| Compound | Space group | Functional | Remark | Frequency of the lowest Γ-point optical mode (negative values denote imaginary frequencies) [cm-1] |
|---|---|---|---|---|
| ordered Cd$_{0.2}$Zn$_{0.8}$S | R3m | PET-MAD-S 1.6 (machine-learned potential) | - | 36.07 |
| Fe$_2$CaPAs | I4mm | MACE-MPA-0 (machine-learned potential) | - | 151.0 |
| AgCuNiSn | Pmn21 | PET-OMat-S (machine-learned potential) | - | 31.91 |
| AuCoFe$_2$ | Pmmm | EAM (force field) | doubtful: it relaxed to a cell whose proportions differ from the given one's by over 8% | 84.08 |